Computed values

Crystal, System, Theory, Remark, Isotropic component of the tin-119 hyperfine tensor [MHz], Axial component b of the tin-119 hyperfine tensor (A∥ = A_iso + 2b) [MHz]
tetragonal rutile SnO2, "O monovacancy next to an Al atom occupying a Sn lattice site (V_{O}–Al_{Sn}), charge +2, spin 1/2, about Cs symmetry, nucleus: Sn with 6 O at 2.02 to 2.26 Å, 2.26 Å from the atom with the most spin", DD-PBE0 on HSE06 geometries, the isotropic part lacks core polarization, 75.1, 4.30